aluminium nitride was studied in an estimate of the branch point, where its branch-point energy E<sub>BP</sub> above the valence-band edge equals 2.76 eV.